Simulation summary

[r²SCAN] Y2C3N6 in C2/m, -1.5% biaxial strain in the (001) plane: lowest optical phonon frequency at Γ (imaginary shown as negative) = 114.3 cm-1
[EAM (force field)] MoPt2-type Pt2W, biaxially strained by +1% in the (001) plane: lowest optical phonon frequency at Γ (imaginary shown as negative) = 55.32 cm-1
[r²SCAN] CuN2S2Y3 in P-4m2, tetragonal: lowest optical phonon frequency at Γ (imaginary shown as negative) = 49.43 cm-1
[MACE-MPA-0 (machine-learned potential)] Ge2LaMnPd in I-4m2, tetragonal: lowest optical phonon frequency at Γ (imaginary shown as negative) = 74.19 cm-1
[r²SCAN] N2ScY in Pmmn, orthorhombic, biaxially strained by -0.75% in the (001) plane: lowest optical phonon frequency at Γ (imaginary shown as negative) = 150.3 cm-1
[PBE0] CdMg2O8Pt2Zn in Imm2, orthorhombic: lowest optical phonon frequency at Γ (imaginary shown as negative) = 116.2 cm-1
[HSE] O6Sn2Zr in P-31m, trigonal: lowest optical phonon frequency at Γ (imaginary shown as negative) = 108.5 cm-1
[GGA-PBEsol] NaSrSCl in R3m: lowest optical phonon frequency at Γ (imaginary shown as negative) = 111.5 cm-1, ε∞ (isotropic average) = 3.553, average lattice thermal conductivity at 300 K = 2.194 W/(m·K), basal-plane (⊥ c) lattice thermal conductivity at T = 300 K = 2.710 W/(m·K), c-axis phonon thermal conductivity κph at T = 300 K = 1.161 W/(m·K), direction-averaged lattice contribution to the thermal conductivity at 300 K with every element isotopically pure = 2.204 W/(m·K)
[r²SCAN] FeIr2Al3 in P4/mmm: lowest optical phonon frequency at Γ (imaginary shown as negative) = 101.0 cm-1
[PET-MAD-S 1.6 (machine-learned potential)] AlBN2 in P-4m2, tetragonal, biaxially strained by +1.5% in the (110) plane: lowest optical phonon frequency at Γ (imaginary shown as negative) = 430.6 cm-1, average lattice thermal conductivity at 300 K = 85.87 W/(m·K), basal-plane (⊥ c) lattice thermal conductivity at T = 300 K = 94.10 W/(m·K), c-axis phonon thermal conductivity κph at T = 300 K = 69.42 W/(m·K), direction-averaged lattice contribution to the thermal conductivity at 300 K with every element isotopically pure = 87.85 W/(m·K)
[r²SCAN] Al6CoIr2Ti3 in Cmmm, orthorhombic: lowest optical phonon frequency at Γ (imaginary shown as negative) = 104.7 cm-1
[GGA-PBEsol] Mg3O4Zn in P-6m2, hexagonal, +3% [11-20] uniaxial strain: lowest optical phonon frequency at Γ (imaginary shown as negative) = 147.8 cm-1, average lattice thermal conductivity at 300 K = 27.47 W/(m·K), basal-plane (⊥ c) lattice thermal conductivity at T = 300 K = 25.99 W/(m·K), c-axis phonon thermal conductivity κph at T = 300 K = 30.43 W/(m·K), direction-averaged lattice contribution to the thermal conductivity at 300 K with every element isotopically pure = 28.47 W/(m·K)